When amorphous Si80Al12Ca8 oxide is calculated with r²SCAN with HSE06's shift (remark: a learned potential made the glass), the calculated Tauc gap is 7.15 eV and the refractive index at 633 nm is 1.501. When amorphous SiAlOxNy (Si:Al = 94:6, O:N = 36:64) is calculated with r²SCAN with HSE06's shift (remark: a learned potential made the glass), the calculated Tauc gap is 4.84 eV and the refractive index at 633 nm is 1.876. We ran r²SCAN with HSE06's shift on amorphous Ge71Ba17Nb12 oxide (remark: a learned potential made the glass) and found that its calculated Tauc gap is 4.76 eV and its refractive index at 633 nm is 1.780. When amorphous Sb59Se41 is calculated with r²SCAN with HSE06's shift (remark: a learned potential made the glass; this method failed a lab check: Tauc gap, between like materials), the calculated Tauc gap is 0.526 eV. When amorphous Ge17Se38Te45 is calculated with r²SCAN with HSE06's shift (remark: a learned potential made the glass; this method failed a lab check: Tauc gap, between like materials), the calculated Tauc gap is 0.882 eV. When amorphous La35Sc26Ti23Zr16 oxide is calculated with r²SCAN with HSE06's shift (remark: a learned potential made the glass), the calculated Tauc gap is 4.64 eV and the refractive index at 633 nm is 2.116. When amorphous Si0.35Zr0.15Te0.5O2 is calculated with r²SCAN with HSE06's shift (remark: a learned potential made the glass), the calculated Tauc gap is 3.97 eV and the refractive index at 633 nm is 1.915. We ran r²SCAN with HSE06's shift on amorphous Zr39Hf27Si18Sr16 oxynitride with 32% N (remark: a learned potential made the glass) and found that its calculated Tauc gap is 3.73 eV and its refractive index at 633 nm is 2.181. We ran r²SCAN with HSE06's shift on amorphous Hf0.93Si0.07O2 (remark: a learned potential made the glass) and found that its calculated Tauc gap is 5.53 eV and its refractive index at 633 nm is 2.045. When amorphous Hf58Si30Al12 oxynitride with 43% N is calculated with r²SCAN with HSE06's shift (remark: a learned potential made the glass), the calculated Tauc gap is 3.92 eV and the refractive index at 633 nm is 2.173. When amorphous LaOxNy (O:N = 79:21) is calculated with r²SCAN with HSE06's shift (remark: a learned potential made the glass), the calculated Tauc gap is 2.93 eV and the refractive index at 633 nm is 2.257. When amorphous La0.54Zr0.46O1.73 is calculated with r²SCAN with HSE06's shift (remark: a learned potential made the glass), the calculated Tauc gap is 5.19 eV and the refractive index at 633 nm is 2.108. When amorphous HfAlOxNy (Hf:Al = 64:36, O:N = 50:50) is calculated with r²SCAN with HSE06's shift (remark: a learned potential made the glass), the calculated Tauc gap is 3.47 eV and the refractive index at 633 nm is 2.300. When amorphous ZrYOxNy (Zr:Y = 64:36, O:N = 80:20) is calculated with r²SCAN with HSE06's shift (remark: a learned potential made the glass), the calculated Tauc gap is 3.72 eV and the refractive index at 633 nm is 2.273. When amorphous Y76Zr17Si7 oxide is calculated with r²SCAN with HSE06's shift (remark: a learned potential made the glass), the calculated Tauc gap is 5.35 eV and the refractive index at 633 nm is 1.991. When amorphous HfLaOxNy (Hf:La = 85:15, O:N = 81:19) is calculated with r²SCAN with HSE06's shift (remark: a learned potential made the glass), the calculated Tauc gap is 4.04 eV and the refractive index at 633 nm is 2.209.